Computed values

* Ti2NbIn (space group Cmcm), (001) surface, 7.1 Å film: PBEsol density of states within about 0.2 eV of the Fermi level 1.457 states/eV per atom
* CuSrNaF6 (space group P312), neutral argon in an interstitial position, vs. pure elements, 27 atoms/cell: r²SCAN+D4 formation energy 1.16 eV
* GaRhZr4 (space group I422): PBEsol (remark: without LO-TO splitting) highest zone-center phonon frequency 249 cm⁻¹
* Pt2Sc (space group Fddd), zinc dopant on a platinum site (next to 6 Pt and 6 Sc), 1 out of 16: PBEsol density of states within about 0.4 eV of the Fermi level 0.272 states/eV per atom